Computed values

With r²SCAN+rVV10//rev-vdW-DF2, we obtain for the reaction MoHCp(CO)3(g) + 1/2 (CH3)2NNH2(g) → Mo(s) + CpH(g) + 1/4 CH2CHCCH(g) + 1/2 CH3NCH2(g) + 3/2 CO2(g) + 1/2 HCN(g) (remark: this method missed its lab check, putting depositions too far uphill) a ΔE_elec of reaction of 0.91 eV, a reaction Gibbs energy at 200 °C with all gaseous species at partial pressures of 1 bar of -0.65 eV, a reaction Gibbs energy at 300 °C with all gaseous species at partial pressures of 1 bar of -0.96 eV and a reaction Gibbs energy at 400 °C with all gaseous species at partial pressures of 1 bar of -1.27 eV.